| Formula | Space group | System | Functional | Remark | Average volume per atom [Å³/atom] |
|---|---|---|---|---|---|
| Li2PdIn | F-43m | - | PBEsol | - | 16 |
| MgZn₂O₃ | Immm | - | PBEsol | - | 10 |
| Mo2SeTe3 | Pm | +1.5% uniaxial strain along [100] | LDA | - | 23 |
| BaSrAl₄S₄Se₄ | C222 | - | HSE06 | - | 27 |
| Y₂CuGa | Fm3̄m | - | WC | - | 21 |
| Co₆ZnGaSn₄ | P6/mmm | - | HSE06 | doubtful | 17 |
| VGeP | P4/nmm | - | N12 | - | 13 |
| ordered Ba₀.₅Sr₁.₅Zn | P4mm | -1% [001] uniaxial strain | PBEsol+D3(BJ) | - | 34 |